Calculated properties

* Mg2Cd2I5Cl3, freestanding sheet, biaxial strain ε_∥ = +4%: DFT (PBEsol) E(ε) − E(0) 15.41 meV/atom, mean in-plane 2D stress (positive = tensile) 1.317 N/m